Q: What does PBE0-D3(BJ)/SMD//B3LYP-D4 with no outer waters and a literature proton hydration energy give for the dissociation of [In(C₃H₄N₂)(H₂O)₅]³⁺ into [In(C₃H₄N₂)(OH)(H₂O)₄]²⁺ and H⁺ in water (ligand, in any protonation state: imidazole) (remark: the same calculation in ωB97M-V/SMD missed its lab check; the method's mean absolute error on like measurements is 4.1 log units)?
A: The pKa at 25 °C is 1.7.

Q: What does DLPNO-CCSD(T)/CBS//B3LYP-D4 plus ωB97M-V/SMD solvation with no outer waters and a literature proton hydration energy give for the reaction [Ge(HO₂)(OH)₃(H₂O)](aq) ⇌ [Ge(HO₂)(OH)₄]⁻(aq) + H⁺(aq) (ligand, in any protonation state: peroxide) (remark: the same calculation in ωB97M-V/SMD missed its lab check; the method's mean absolute error on like measurements is 4.4 log units)?
A: The pKa at 25 °C is 5.1.

Task: estimate the DLPNO-CCSD(T)/CBS//B3LYP-D4 plus ωB97M-V/SMD solvation with no outer waters and a literature proton hydration energy result for the deprotonation of [GaF(H₂O)₅]²⁺ in water to give [GaF(OH)(H₂O)₄]⁺ and H⁺ (remark: the same calculation in ωB97M-V/SMD missed its lab check; the method's mean absolute error on like measurements is 4.4 log units).
Answer: pKa at 25 °C -1.7

Q: What does r2SCAN-D4/SMD//B3LYP-D4 with no outer waters and a literature proton hydration energy give for the ionization equilibrium [SnF(H₂O)₃]⁺ ⇌ H⁺ + [SnF(OH)(H₂O)₂] in aqueous media (remark: the same calculation in ωB97M-V/SMD missed its lab check; the method's mean absolute error on like measurements is 4.0 log units)?
A: The pKa at 25 °C is 2.8.

Q: What does ωB97M-V/SMD//B3LYP-D4 with no outer waters and a literature proton hydration energy give for the reaction [Co(C₃H₂O₄)(H₂O)₄](aq) ⇌ [Co(C₃H₂O₄)(OH)(H₂O)₃]⁻(aq) + H⁺(aq) (ligand, in any protonation state: malonate) (remark: this method missed its lab check; the method's mean absolute error on like measurements is 4.1 log units)?
A: The pKa at 25 °C is 11.7 and the standard Gibbs energy of reaction at 25 °C is 66.5 kJ/mol.

Task: estimate the LC-ωPBE-D3(BJ)/SMD//B3LYP-D4 with no outer waters and a literature proton hydration energy result for the deprotonation of [Co(C₃H₄N₂)(H₂O)₅]²⁺ in water to give [Co(C₃H₄N₂)(OH)(H₂O)₄]⁺ and H⁺ (ligand, in any protonation state: imidazole) (remark: the same calculation in ωB97M-V/SMD missed its lab check; the method's mean absolute error on like measurements is 4.1 log units).
Answer: pKa at 25 °C 12.2

Q: What does PBE0-D3(BJ)/SMD//B3LYP-D4 with no outer waters and a literature proton hydration energy give for the dissociation of [WO₃(OH)]⁻ into [WO₄]²⁻ and H⁺ in water (remark: the same calculation in ωB97M-V/SMD missed its lab check; the method's mean absolute error on like measurements is 4.1 log units)?
A: The pKa at 25 °C is 10.7.

Q: What does PBE0-D3(BJ)/SMD//B3LYP-D4 with 12 explicit outer waters give for the solution-phase equilibrium [Bi(H₂PO₄)(H₂O)₇]²⁺ ⇌ [Bi(H₂PO₄)(OH)(H₂O)₄]⁺ + H⁺ + 2 H₂O (solvent: water) (ligand, in any protonation state: phosphate) (remark: the same calculation in ωB97M-V/SMD missed its lab check; the method's mean absolute error on like measurements is 2.2 log units)?
A: The pKa at 25 °C is 1.7.

Task: estimate the PBE0-D3(BJ)/SMD//B3LYP-D4 with 12 explicit outer waters result for the aqueous equilibrium [Bi(NH3)(H2O)7]³⁺ ⇌ [Bi(NH3)(OH)(H2O)4]²⁺ + 2 H2O + H⁺ (remark: the same calculation in ωB97M-V/SMD missed its lab check; the method's mean absolute error on like measurements is 2.2 log units).
Answer: pKa at 25 °C 0.7

Task: estimate the PBE0-D3(BJ)/SMD//B3LYP-D4 with no outer waters and a literature proton hydration energy result for the ionization equilibrium [In(C₃H₂O₄)(H₂O)₄]⁺ ⇌ H⁺ + [In(C₃H₂O₄)(OH)(H₂O)₃] in aqueous media (ligand, in any protonation state: malonate) (remark: the same calculation in ωB97M-V/SMD missed its lab check; the method's mean absolute error on like measurements is 4.1 log units).
Answer: pKa at 25 °C 2.5

Q: What does ωB97M-V/SMD//B3LYP-D4 with 12 explicit outer waters plus a DLPNO-CCSD(T) correction found without them give for the aqueous equilibrium [WO2F3(H2O)]⁻ ⇌ [WO2F3(OH)]²⁻ + H⁺ (remark: the same calculation in ωB97M-V/SMD missed its lab check; the method's mean absolute error on like measurements is 1.9 log units)?
A: The pKa at 25 °C is 7.4.

Q: What does ωB97M-V/SMD//B3LYP-D4 with no outer waters and a literature proton hydration energy give for the solution-phase equilibrium [Ca(NH₃)(H₂O)₇]²⁺ ⇌ [Ca(NH₃)(OH)(H₂O)₄]⁺ + H⁺ + 2 H₂O (solvent: water) (remark: this method missed its lab check; the method's mean absolute error on like measurements is 4.1 log units)?
A: The pKa at 25 °C is 13.0 and the standard Gibbs energy of reaction at 25 °C is 74.3 kJ/mol.

Task: estimate the ωB97M-V/C-PCM//B3LYP-D4 with no outer waters and a literature proton hydration energy result for the deprotonation of [Sn(NH₃)₂(H₂O)₂]²⁺ in water to give [Sn(NH₃)₂(OH)(H₂O)]⁺ and H⁺ (remark: the same calculation in ωB97M-V/SMD missed its lab check).
Answer: pKa at 25 °C -3.2

Q: What does r2SCAN-D4/SMD//B3LYP-D4 with no outer waters and a literature proton hydration energy give for the deprotonation of [Cu(H₂O)₆]²⁺ in water to give [Cu(OH)(H₂O)₅]⁺ and H⁺ (remark: the same calculation in ωB97M-V/SMD missed its lab check; the method's mean absolute error on like measurements is 4.0 log units)?
A: The pKa at 25 °C is 3.1.

Q: What does PBE0-D3(BJ)/SMD//B3LYP-D4 with no outer waters and a literature proton hydration energy give for the dissociation of [Ta(O₂)₂(OH)₂(H₂O)]⁻ into [Ta(O₂)₂(OH)₃]²⁻ and H⁺ in water (ligand, in any protonation state: peroxide) (remark: the same calculation in ωB97M-V/SMD missed its lab check; the method's mean absolute error on like measurements is 4.1 log units)?
A: The pKa at 25 °C is 10.7.

Q: What does r2SCAN-D4/SMD//B3LYP-D4 with 12 explicit outer waters give for the deprotonation of [In(C₅H₇O₂)(H₂O)₄]²⁺ in water to give [In(C₅H₇O₂)(OH)(H₂O)₃]⁺ and H⁺ (ligand, in any protonation state: acetylacetonate) (remark: the same calculation in ωB97M-V/SMD missed its lab check; the method's mean absolute error on like measurements is 2.6 log units)?
A: The pKa at 25 °C is 3.0.